According to r2SCAN+U+rVV10, RbPbMn2Cl8 [P-3] has a 4p orbital population per Rb atom (occupied states) of 6.0, a normalized first moment of the occupied Rb 4p projected density of states about the VBM of -9.25 eV, a 6s orbital population per Pb atom (occupied states) of 1.8, a normalized first moment of the occupied Pb 6s projected density of states about the VBM of -6.50 eV, a 6p orbital population per Pb atom (occupied states) of 1.4 and a 3d orbital population per Mn atom (occupied states) of 5.2.